DFT results

Calculations on xenotime-type LuPO4 with PBE yield a magnetic moment per atom of 0.00 μB/atom.